DFT results

According to r2SCAN meta-GGA, the (001) face of KIrPtSiAs [#44] (slab: large) has a C adsorption energy (r2SCAN) of 4.47 eV. At the r2SCAN meta-GGA level, the (001) face of Ru15Zn2Al [#12] (slab: large) shows a C adsorption energy (r2SCAN) of 3.95 eV, an O adsorption energy (r2SCAN) of -0.55 eV and a difference in adsorption energies (C minus O) at the r²SCAN level of 4.50 eV. At the r2SCAN meta-GGA level, CaNi3ZnC [#191] (remark: +1.39 eV and +2.08 eV on other faces) shows a C adsorption energy (r2SCAN) of 1.85 eV.